Computed values

Crystal	Symmetry	System	Theory	Remark	Result
perovskite SrTiO3 with 2 Sc for Ti and 1 O vacancy in 8 formula units	-	lowest arrangement found, stress-free, space group P1, pseudocubic axes a ≤ b ≤ c	r²SCAN+rVV10	not checked against measurements; omits the quantum motion that keeps real SrTiO3 non-polar; includes local shifts around the defects	mean Ti polar displacement along the a axis 0.050 Å; mean Ti polar displacement along the b axis 0.034 Å; mean Ti polar displacement along the c axis 0.020 Å
C at the coincidence boundary between Ru (0001) and TiN (001)	-	Γ = 1/1.01 atoms/nm², 16:11 interface supercell, twisted by 4.3°, TiN lattice strained 3.1% and -0.2%	RPBE	the same calculation in r2SCAN missed its lab check; an idealized interface, with no sites tried inside the TiN	solute-induced change in the work of separation per solute atom in the Rice-Wang model, solute on the Ru side after fracture (negative = embrittling) -0.75 eV
orthorhombic lead zirconium oxide	-	phosphorus incorporated on the zirconium sublattice, using elemental reference phases for the atomic chemical potentials	r²SCAN with HSE06 band edges	not checked against measurements	midgap formation energy 4.71 eV; defect charge state q (EF at midgap) 1 e
an extra Ru atom in amorphous Ti35Al15N50	-	relaxed from the largest voids, mean over sites	RPBE on r²SCAN geometries	not checked against measurements; a learned potential made the glass	solution energy with bulk ruthenium as the reference state 1.43 eV
Si0.5Ge0.5(100), with OH on each dimer's Si and H on its Ge, on alternate sides of the row	-	reaction Ge-H* + aniline → Ge-NHPh* + H2, surface cell area 1.22 nm², p = 10 Pa	transition-state theory on optB88-vdW//r²SCAN+rVV10	r2SCAN+rVV10 missed its lab check on sticking probabilities; one random arrangement of the alloy; with estimated vibrations	log10[k(250 °C)/s⁻¹] for the adsorbed precursor state reacting -3.7
restructured a-HfO₂ with F after adsorption of 6.7 HF molecules per nm²	-	reaction HF(g) → HF(surface, split or whole), 1.20 nm² surface cell	HSE06//r²SCAN+rVV10	not checked against measurements; a rebuilt layer, which a real surface needn't reach; one patch of a glass that a learned potential made	mean energy of reaction for building up this coverage from zero -1.02 eV; average ΔE of reaction over the coverage range from 5.0 per nm² to the present coverage -0.96 eV
2H-tungsten(IV) selenide	P6₃/mmc	zinc interstitial	r²SCAN+rVV10	the spin is unsure; a lower state may be missing	unpaired electron number in the q = +2 state 0.0; unpaired electron number in the q = +1 state 1; unpaired electron number in the q = 0 state 0.0; local magnetic moment on the Zn atom in charge state +1, within its PAW sphere 0.15 Bohr magnetons
crystalline germanium (Fd-3m) doped to 1.4×10²¹ cm⁻³ with substitutional indium (3.12 atomic percent)	-	neutral dopants on a regular lattice, r2SCAN cell of the dopant-free crystal, SOC off, L valley used for the CBM	r2SCAN meta-GGA	not checked against measurements	ΔE of the lowest split CBM level (doped minus undoped) 0.049 eV; lowest-sublevel spectral weight of the split conduction band minimum (CBM) 72 %; ΔE of the second-lowest split CBM level (doped minus undoped) 0.379 eV; unfolded spectral weight of the second-lowest component of the split conduction band minimum 18 %
α-quartz SiO₂(0001) surface at a geminal hydroxyl coverage of 9.7 nm⁻²	-	N atom (in C12H31N4W; bonded to C and W; N-C 1.45 Å, N-W 1.76 Å) of reacted W(NtBu)2(NMe2)2 (turned into C12H31N4W (with H from the slab, on O)), adsorbate coverage of 0.70 per nm²	r²SCAN on r²SCAN+rVV10 geometries	other products may be lower	net Bader charge of the nitrogen atom in the ground state -1.18 e; net Bader charge of the core-ionized nitrogen atom, core-hole charge included -1.08 e; core-hole-induced increase in the adsorbate's Bader electron count (overestimates CT) 0.11
m-zirconium oxide	-	interstitial calcium diffusion, path: the lowest for long-range travel within one plane, charge +2	r2SCAN meta-GGA	a rival form or path lies close; not checked against measurements	lowest principal value of the migration dipole tensor, P_saddle − ⟨P_ground⟩ with the ground state averaged over its orientations (positive when it dilates the lattice) 3.8 eV; second-largest eigenvalue of the migration dipole tensor P_sad − ⟨Pgs⟩, ground state averaged over its orientations, positive sign for dilation 5.1 eV; ΔP_max, largest principal elastic dipole of the transition state after subtracting the orientation-averaged ground-state dipole (positive for dilatation of the crystal) 12.0 eV
amorphous InGaZnO4	-	O atom (bonded to 1 In and 3 Zn; 2.42 Å from the defect) at an O vacancy (charge +2; the missing O was bonded to 2 Ga and 1 Zn; nearest metals Ga at 1.6 Å, Zn at 1.9 Å, Zn at 2.5 Å, Ga at 2.8 Å and Zn at 3.1 Å)	r2SCAN meta-GGA	not checked against measurements; a learned potential made the glass; includes a lasting rearrangement of the glass; without the cell's charged background, about 0.2 eV higher per unit of positive charge; with the core hole its sign may differ	ΔEB(O 1s, initial state) with respect to the pristine-film O average 0.18 eV; initial-state chemical shift of the O 1s XPS binding energy from the same atom's defect-free value 0.50 eV
gallium monoarsenide (GaAs)	-	ruthenium incorporated on the gallium sublattice	HSE06 hybrid DFT	unreliable, as a larger cell changes the relaxation energy greatly	average vibrational quantum for electron capture by a centre of charge +1 21 meV